HgSSn [P3m1, trigonal] was studied in DFT-HSE06, where its theoretical least direct gap equals 1.57 eV, its theoretical band gap with spin-orbit coupling equals 0.62 eV and its theoretical least direct gap with spin-orbit coupling equals 1.43 eV.
Sc5IrCu4 [P4/mmm] was studied in DFT-r2SCAN, where its unscreened plasma energy of free electrons equals 4.72 eV, its least unscreened plasma energy over polarisations equals 4.30 eV, its lowest plasmon equals 13.03 eV, its plasmonic quality −ε1/ε2 at 633 nm equals 0.37, its sunlight absorbed by an opaque piece equals 42 % and its daylight through a 10 nm film equals 49 %.